At the r2SCAN+rVV10 on r2SCAN geometries level, (10-10) cleavage with Fe occupying interstitial sites on the fracture plane in aluminium nitride in P63mc, hexagonal (wurtzite structure, 1.62 Fe per nm² or 1 per 4 primitive cells of the plane, neutral cell, cut between atomic planes 1.79 Å apart, with Al and N outermost on both sides) (remark: not checked against measurements; may depend on the slab's thickness) shows a change in relaxed work of separation per Fe atom (bulk-to-surface segregation energy, negative if embrittling) of -4.63 eV, a relative change in relaxed cleavage energy compared with the pristine crystal of -22.9 % and a Griffith work of fracture after relaxation (both fracture surfaces together) of 4.04 J/m2.